When Si (phase not stated) is measured, the electron mass is 0.19 m_e (light electrons (smaller of two masses)). At the r2SCAN level, silicon (Si) (No. 63) shows an electron effective mass me* along the c direction of 0.73 m_e, an effective electron mass in the a direction of 0.90 m_e and an effective electron mass in the b direction of 1.8 m_e.
According to r2SCAN+rVV10, C11H9CeN2O7 (No. 2) has an electron effective mass me* at 10° from the (001) normal of 5.2 m_e and an effective mass mn* for electrons 9° away from the a axis of 11 m_e.
According to r2SCAN+U, double perovskite Dy2NiMnO6 has an effective electron mass in the b direction of 1.9 m_e, an effective mass of electrons along the ab-plane normal of 2.1 m_e and an effective electron mass in the a direction of 4.3 m_e.
According to r2SCAN, LaIr2O6 (No. 162) has an in-plane electron effective mass m*ab of 3.6 m_e.
At the r2SCAN+rVV10 level, C4H5N3O4S (No. 14) shows an effective electron mass in the a direction of 1.7 m_e and an effective mass of electrons along the ab-plane normal of 41 m_e.
At the r2SCAN+rVV10 level, C4H16As2N2O8 (No. 14) shows an effective mass mn* for electrons 16° away from the a axis of 0.67 m_e, an effective electron mass in the b direction of 0.70 m_e and an electron effective mass me* at 16° from the (001) normal of 0.95 m_e.
According to r2SCAN+rVV10, sodium diselenide (Na2Se2) (No. 189) has an in-plane electron effective mass m*ab of 4.1 m_e and an electron effective mass me* along the c direction of 0.092 m_e.
In experiments on TiO2 (anatase, I41/amd), the electron mass is 1 m_e (single crystal). According to r2SCAN, titanium dioxide (TiO2) (No. 152) has an in-plane electron effective mass m*ab of 1.9 m_e and an electron effective mass me* along the c direction of 1.4 m_e.
At the r2SCAN level, CuHf2F11 (C2/c) shows an effective electron mass in the a direction of 2.4 m_e, an effective electron mass in the b direction of 6.5 m_e and an effective mass of electrons along the ab-plane normal of 39 m_e.
According to r2SCAN, ordered LiSrAs0.5P0.5 (No. 187) has an in-plane electron effective mass m*ab of 0.37 m_e and an electron effective mass me* along the c direction of 1.1 m_e.
At the r2SCAN+U level, InGaVF6 (No. 149) shows an in-plane electron effective mass m*ab of 0.79 m_e and an electron effective mass me* along the c direction of 1.0 m_e.
According to r2SCAN+rVV10, PbCdCl4 (C2/m) has an electron mass 5° off the c-axis of 0.53 m_e, an effective electron mass in the b direction of 0.58 m_e and an effective mass of conduction electrons along a direction inclined 5° to the reciprocal lattice vector a* of 1.4 m_e.